Computed values

Compound, Symmetry, Case, Method, Remark, Static ε_r, measured
InGaAlP3, P3m1, -, PBEsol, doubtful, 12.6, -
MgCd2Se2Te, "P3m1, no. 156", -, PBE, doubtful, 10.6, -
KMgP, P4/nmm, -4.5% biaxial strain in the (110) plane, r2SCAN, -, 9.6, -
antifluorite Li2Te, -, at 6 GPa, r2SCAN, -, 6.8, -
Sc3Al2GaN6, "C2/m, no. 12", -, PBEsol, doubtful, 76.5, -
SiGeO4, Cmmm, -, PBEsol, -, 12.2, -
trirutile-type Li2TiF6, -, -0.5% uniaxial strain along [100], PBE, -, 10.8, -
orthorhombic InS, -, at 2 GPa, PBEsol, -, 23.9, -
LiCuS, "F-43m, no. 216", -, r2SCAN+D3(BJ), -, 10.0, -
Na2ClBr, R-3m, "+2% biaxial strain in the (10-10) plane, other dimensions held", PBE, -, 7.6, -
Li3LaPAs, "P3m1, no. 156", -, PBE, doubtful, 31.7, -
ordered Sc0.5Al0.5N, "P3m1, no. 156", at 3 GPa, PBE, -, 11.6, -
B4 MgO, -, at 6 GPa, PBEsol, -, 6.5, "MgO (halite, Fm-3m) at ambient pressure: static permittivity = 9.7"
rock-salt CsBr, "Fm-3m, no. 225", at 3 GPa, PBE, -, 4.7, "CsBr (B2, Pm-3m) at ambient pressure: static permittivity = 6.5 (at 0.97 MHz)"
ordered AlP0.5As0.5, "P-4m2, no. 115", -, PBE, -, 11.0, -
SiGe3C4, P-43m, -1% uniaxial strain along [001], PBEsol, -, 10.9, -